Simulation summary

According to MACE-MPA-0 (machine-learned potential), TiTa₃ (R-3m) has a heat of formation of 0.04 eV/atom.
At the DFT-LDA level, SnZrGe₂O₈ (Pmm2) (remark: doubtful: it includes the strain energy of another functional's geometry) shows a heat of formation of -2.29 eV/atom.
At the DFT (PBEsol) level, cubic strontium zirconate shows a heat of formation of -3.36 eV/atom. In experiments on SrZrO3 (Pnma), the formation enthalpy is -1767.3 kJ/mol (298 K).
According to DFT-LDA, magnesium silicon nitride (P-6m2) has a heat of formation of 0.05 eV/atom.
At the SevenNet-l3i5 (machine-learned potential) level, Sn3Si2C (I-4m2) shows a heat of formation of 0.52 eV/atom.
At the DFT-LDA level, SiS2-type beryllium chloride shows a heat of formation of -1.60 eV/atom. As measured, BeCl2 (Ibam) has a formation enthalpy of -494 kJ/mol (SiS2 type).
At the DFT (PBEsol) level, HfZrTi2N4 (Cm) shows a heat of formation of -1.93 eV/atom.
According to DFT-LDA, aluminum nitride (remark: doubtful: it includes the strain energy of another functional's geometry) has a heat of formation of -1.72 eV/atom. Experiment gives it a formation enthalpy of -76.1 kcal/mol, or -1.65 eV/atom (298 K, dissociation pressure).
According to DFT (PBE), SiGe (P63/mmc) has a heat of formation of 0.38 eV/atom.
According to rev-vdW-DF2, WMnS₂Se₂ (P3m1) has a heat of formation of -0.62 eV/atom.
According to DFT (r2SCAN), SnCSi₂Te₈ (P3m1) (remark: doubtful: it includes the strain energy of another functional's geometry) has a heat of formation of 0.64 eV/atom.
At the PBE+U level, Cs₄Co₃ZnF₁₂ (C2) shows a heat of formation of -2.67 eV/atom.